SrEuMnO4 in I4mm
functional: DFT (r2SCAN)
formation energy: -2.86 eV/atom

orthorhombic barium aluminum hydride BaAlH₅ in Pna2₁
functional: DFT (r2SCAN)
formation energy: -0.44 eV/atom